* nickel carbide [R$\bar{3}$c], Pd-for-Ni substitution (PdNi), site fraction 1/24: PBEsol electronic density of states near the Fermi level (within about 0.4 eV) 0.613 states/eV per atom
* (101)-oriented MnFeAl$_4$ surface [P4/mmm], 5.6 Å thick film: HSE06 total magnetic moment per atom 0.98 μB/atom
* Cu3Au-type Pt$_3$Sn, Li-for-Sn substitution (LiSn), site fraction 1/8: PET-OMat-S (machine-learned potential) substitution energy -0.29 eV
* CaH$_2$PbO$_2$Br$_2$ [Cm]: HSE06 calculated largest spacing between adjacent energy levels near the Fermi level 4.241 eV, calculated ε(lowest unoccupied) − ε(highest occupied) 4.241 eV
* InGa2AlO6 [C2/c]: HSE06 calculated band gap 3.88 eV
* MgZnO2 [Pmc21], N substituting for O (next to 3 Mg and 1 Zn), 1 in 16: r²SCAN+D3(BJ) cell spin magnetic moment 1 μ_B, maximum spin magnetic moment on a single atom 0.612 μ_B
* diniobium carbide [P$\bar{3}$m1], Sr-for-Nb substitution (SrNb), site fraction 1/18: r2SCAN substitution energy 4.62 eV
* Ba$_2$Zn, (110)-oriented film, about 12 Å thick, with hafnium in place of the outermost barium: HSE06 calculated band gap 0.00 eV
* Ta4W5Mo [P4/mmm], Ti substituting for Ta (site 1 of 2), 1 in 16: PBEsol electronic density of states near the Fermi level (within about 0.4 eV) 0.617 states/eV per atom
* (110)-oriented LiYS$_2$ surface [I4$_1$/amd], 9.5 Å thick film: HSE06 calculated minimum vertical band gap 2.668 eV
* Ag2 Cu1 Ta1 Te4 [#111]: HSE06 volume per atom 31.7 Å³ per atom
* TiMo$_3$S$_6$Se$_2$ [Pmm2], neutral missing Se atom (VSe), supercell size: 48 atoms: rVV10 electronic density of states near the Fermi level (within about 0.4 eV) 0.419 states/eV per atom
* WGeAs [C2/m]: BEEF-vdW (remark: doubtful: it includes the strain energy of another functional's geometry) ΔH$_f$ 0.05 eV per atom
* (11$\bar{2}$0)-oriented Cd$_4$S$_3$Te surface [R3m], 6.3 Å thick film: SG4 ionization energy 5.51 eV
* molybdenum diphosphide [Cmc2$_1$], Cd-for-Mo substitution (CdMo), site fraction 1/12: OFR2 electronic density of states near the Fermi level (within about 0.4 eV) 0.248 states/eV per atom
* La$_3$IrIn$_3$Sn$_2$ [P31m]: r2SCAN unit-cell edge length a 7.778 Å, lattice constant c 4.607 Å